DFT results

compound	space group	method	result
CdPb<sub>4</sub>Te<sub>5</sub>	I4/mmm, #139	r²SCAN+rVV10	formation energy -0.5 eV atom⁻¹
CrFeSb	F-43m, #216	r2SCAN	V/N 18 A^3/atom
La<sub>2</sub>MgMoO<sub>6</sub>	P2<sub>1</sub>/c, #14	r²SCAN+U	rate of change of the band gap with pressure -1.1 meV/GPa; theoretical bandgap volume deformation potential α<sub>V</sub> 0.18 eV; theoretical dE_g^dir/d ln V 0.05 eV; d(log moment)/d(log volume) 0.18; hydrostatic bulk modulus 155 GPa
Pt<sub>2</sub>RhZn<sub>3</sub>Zr<sub>3</sub>	P-62m, #189	r2SCAN	N(E<sub>F</sub>) including spin-orbit coupling 0.60 per eV per atom; SOC-corrected cohesive energy 4.90 eV atom⁻¹